DFT results

| formula | case | theory | remark | isotropic ²⁷Al hyperfine coupling a [MHz] | axial ²⁷Al hyperfine coupling b (A∥ = a + 2b) [MHz] |
|---|---|---|---|---|---|
| wurtzite aluminium nitride | interstitial H atom adjacent to a N interstitial (H_i–N_i), charge +1, spin 1/2, about C1 symmetry, nucleus: Al with 4 N at 1.84 to 1.88 Å, 1.86 Å from the atom with the most spin | DD-PBE0 on HSE06 geometries | the isotropic part lacks core polarization | -22.2 | 0.50 |
| α-aluminium oxide | C substitutional on O adjacent to an O vacancy (C_O–V_O), charge +1, spin 1/2, about C1 symmetry, nucleus: Al with 5 O at 1.84 to 2.06 Å and 1 C at 2.08 Å, 2.08 Å from the atom with the most spin | hybrid DFT (HSE06) | the isotropic part lacks core polarization | 77.7 | 8.23 |